Ba2GeO2Te2 [P21/m] by r2SCAN+rVV10 => 2p orbital population per O atom (occupied states) 5.1, DOS-weighted average of E − E_VBM over occupied O 2p states -3.20 eV, 5s orbital population per Te atom (occupied states) 1.8, DOS-weighted average of E − E_VBM over occupied Te 5s states -10.26 eV, 5p orbital population per Te atom (occupied states) 4.8, DOS-weighted average of E − E_VBM over occupied Te 5p states -1.62 eV
CuSnF6 [P-1] by r2SCAN meta-GGA => 3d orbital population per Cu atom (occupied states) 9.1, DOS-weighted average of E − E_VBM over occupied Cu 3d states -2.08 eV, 5s orbital population per Sn atom (occupied states) 0.5, DOS-weighted average of E − E_VBM over occupied Sn 5s states -8.15 eV, 5p orbital population per Sn atom (occupied states) 0.6, DOS-weighted average of E − E_VBM over occupied Sn 5p states -5.61 eV
BaTiIr [P4/nmm, #129] by r2SCAN meta-GGA => 5p orbital population per Ba atom (occupied states) 6.0, occupied Ba 5p band centre relative to E_F -14.17 eV, 3d orbital population per Ti atom (occupied states) 2.9, occupied Ti 3d band centre relative to E_F -2.53 eV, 5d orbital population per Ir atom (occupied states) 8.2, occupied Ir 5d band centre relative to E_F -3.12 eV
KUSbO₆ [Ima2, #46] by r2SCAN meta-GGA => 5s orbital population per Sb atom (occupied states) 0.7, DOS-weighted average of E − E_VBM over occupied Sb 5s states -7.88 eV, 5p orbital population per Sb atom (occupied states) 1.0, DOS-weighted average of E − E_VBM over occupied Sb 5p states -4.52 eV, 2p orbital population per O atom (occupied states) 4.8, DOS-weighted average of E − E_VBM over occupied O 2p states -2.14 eV
Ca₃PtZn₂ [Pnma, #62] by r2SCAN meta-GGA => 5d orbital population per Pt atom (occupied states) 9.5, occupied Pt 5d band centre relative to E_F -3.33 eV, 3d orbital population per Zn atom (occupied states) 10, occupied Zn 3d band centre relative to E_F -7.40 eV
Ba5Si [C2/m] by r2SCAN meta-GGA => 5p orbital population per Ba atom (occupied states) 6.0, occupied Ba 5p band centre relative to E_F -14.60 eV, 3p orbital population per Si atom (occupied states) 4.3, occupied Si 3p band centre relative to E_F -1.22 eV
C₄H₆CuN₆S₂ [P2₁/c, #14] by r2SCAN+rVV10 => 3d orbital population per Cu atom (occupied states) 9.4, DOS-weighted average of E − E_VBM over occupied Cu 3d states -2.85 eV, 2p orbital population per C atom (occupied states) 2.2, DOS-weighted average of E − E_VBM over occupied C 2p states -6.30 eV, 2p orbital population per N atom (occupied states) 3.5, DOS-weighted average of E − E_VBM over occupied N 2p states -5.81 eV
Ti₆PdGe [Pm3̄, #200] by r2SCAN meta-GGA => 4p orbital population per Ge atom (occupied states) 3.3, occupied Ge 4p band centre relative to E_F -3.23 eV
Ni₄SiB [Pnma, #62] by r2SCAN meta-GGA => 3d orbital population per Ni atom (occupied states) 8.9, occupied Ni 3d band centre relative to E_F -2.23 eV, 3p orbital population per Si atom (occupied states) 3.0, occupied Si 3p band centre relative to E_F -4.95 eV, 2p orbital population per B atom (occupied states) 2.8, occupied B 2p band centre relative to E_F -4.74 eV
La2In2Sn [Cmcm] by r2SCAN meta-GGA => 5d orbital population per La atom (occupied states) 2.1, occupied La 5d band centre relative to E_F -1.58 eV, 4f orbital population per La atom (occupied states) 0.1, occupied La 4f band centre relative to E_F -1.30 eV, 5s orbital population per In atom (occupied states) 1.0, occupied In 5s band centre relative to E_F -6.09 eV
Pd8Pt2Te [C2/m] by r2SCAN meta-GGA => 4d orbital population per Pd atom (occupied states) 9.3, occupied Pd 4d band centre relative to E_F -2.61 eV, 5d orbital population per Pt atom (occupied states) 9.0, occupied Pt 5d band centre relative to E_F -2.85 eV, 5s orbital population per Te atom (occupied states) 1.7, occupied Te 5s band centre relative to E_F -12.65 eV
RaLa₂Cr₂TiO₉ [Cmmm, #65] by r2SCAN+U => 5d orbital population per La atom (occupied states) 1.1, DOS-weighted average of E − E_VBM over occupied La 5d states -3.47 eV, 4f orbital population per La atom (occupied states) 0.2, DOS-weighted average of E − E_VBM over occupied La 4f states -2.44 eV, 3d orbital population per Cr atom (occupied states) 4.1, DOS-weighted average of E − E_VBM over occupied Cr 3d states -2.34 eV
WPt₆Au [P4/mmm, #123] by r2SCAN meta-GGA => 5d orbital population per W atom (occupied states) 4.7, occupied W 5d band centre relative to E_F -4.18 eV, 5d orbital population per Pt atom (occupied states) 8.9, occupied Pt 5d band centre relative to E_F -3.68 eV, 5d orbital population per Au atom (occupied states) 9.7, occupied Au 5d band centre relative to E_F -4.30 eV
PtGe₁₃Si₁₇P [Pm, #6] by r2SCAN meta-GGA => 3p orbital population per Si atom (occupied states) 2.7, occupied Si 3p band centre relative to E_F -4.08 eV, 3p orbital population per P atom (occupied states) 3.6, occupied P 3p band centre relative to E_F -4.39 eV
Li₂MgRuO₄ [P2/m, #10] by r2SCAN meta-GGA => 4d orbital population per Ru atom (occupied states) 5.9, DOS-weighted average of E − E_VBM over occupied Ru 4d states -3.80 eV, 2p orbital population per O atom (occupied states) 5.2, DOS-weighted average of E − E_VBM over occupied O 2p states -4.15 eV
Hf₃Zr₂Sb₂ [C2/m, #12] by r2SCAN meta-GGA => 5d orbital population per Hf atom (occupied states) 3.1, occupied Hf 5d band centre relative to E_F -1.75 eV, 4d orbital population per Zr atom (occupied states) 3.2, occupied Zr 4d band centre relative to E_F -1.51 eV, 5s orbital population per Sb atom (occupied states) 1.4, occupied Sb 5s band centre relative to E_F -10.38 eV
SrScZn₂Ga₂ [P3̄m1, #164] by r2SCAN meta-GGA => 3d orbital population per Sc atom (occupied states) 2.1, occupied Sc 3d band centre relative to E_F -2.11 eV, 3d orbital population per Zn atom (occupied states) 9.9, occupied Zn 3d band centre relative to E_F -7.63 eV, 4s orbital population per Ga atom (occupied states) 1.5, occupied Ga 4s band centre relative to E_F -6.65 eV
Ba₃Ag₂Sn₄ [C2/m, #12] by r2SCAN meta-GGA => 5p orbital population per Sn atom (occupied states) 3.5, occupied Sn 5p band centre relative to E_F -1.82 eV
Y2B3C [Pmm2] by r2SCAN meta-GGA => 4d orbital population per Y atom (occupied states) 2.1, occupied Y 4d band centre relative to E_F -3.04 eV, 2p orbital population per B atom (occupied states) 2.4, occupied B 2p band centre relative to E_F -3.81 eV, 2p orbital population per C atom (occupied states) 3.2, occupied C 2p band centre relative to E_F -4.64 eV
FeB-type EuCu by r2SCAN meta-GGA => 5d orbital population per Eu atom (occupied states) 1.6, occupied Eu 5d band centre relative to E_F -1.96 eV, 4f orbital population per Eu atom (occupied states) 6.8, occupied Eu 4f band centre relative to E_F -0.44 eV, 3d orbital population per Cu atom (occupied states) 9.7, occupied Cu 3d band centre relative to E_F -3.08 eV
CuTa₂Se₅ [Cmcm, #63] by r2SCAN+rVV10 => 3d orbital population per Cu atom (occupied states) 9.6, occupied Cu 3d band centre relative to E_F -3.92 eV, 5d orbital population per Ta atom (occupied states) 3.8, 4p orbital population per Se atom (occupied states) 4.4, occupied Se 4p band centre relative to E_F -3.84 eV
La₂Ni₂Ga [Cmmm, #65] by r2SCAN meta-GGA => 4s orbital population per Ga atom (occupied states) 1.3, occupied Ga 4s band centre relative to E_F -6.09 eV, 4p orbital population per Ga atom (occupied states) 2.0, occupied Ga 4p band centre relative to E_F -1.70 eV
Cu₆Au₅In [Cmmm, #65] by r2SCAN meta-GGA => 3d orbital population per Cu atom (occupied states) 9.8, occupied Cu 3d band centre relative to E_F -2.71 eV, 5d orbital population per Au atom (occupied states) 9.7, occupied Au 5d band centre relative to E_F -4.92 eV, 5s orbital population per In atom (occupied states) 1.3, occupied In 5s band centre relative to E_F -6.50 eV
Sc₆NiBi₂ [P6̄2m, #189] by r2SCAN meta-GGA => 3d orbital population per Sc atom (occupied states) 1.9, occupied Sc 3d band centre relative to E_F -1.55 eV, 3d orbital population per Ni atom (occupied states) 8.8, occupied Ni 3d band centre relative to E_F -2.23 eV, 6s orbital population per Bi atom (occupied states) 1.7, occupied Bi 6s band centre relative to E_F -11.68 eV